## monoclinic K2CoPt2S4 in #12
HSE06 hybrid DFT results
Δn at 248 nm (HSE06 bands): 0.324
HSE06 refractive index at 248 nm: 2.20